Computed values

NiCoCl4 (space group P2/m) | r2SCAN+U+rVV10 | Ni 3d electron count per atom (filled states): 8.3 | centroid of the occupied Ni 3d PDOS (E$_{VBM}$ = 0): -3.06 eV | Co 3d electron count per atom (filled states): 7.2 | centroid of the occupied Co 3d PDOS (E$_{VBM}$ = 0): -2.86 eV | Cl 3p electron count per atom (filled states): 5.6 | centroid of the occupied Cl 3p PDOS (E$_{VBM}$ = 0): -2.25 eV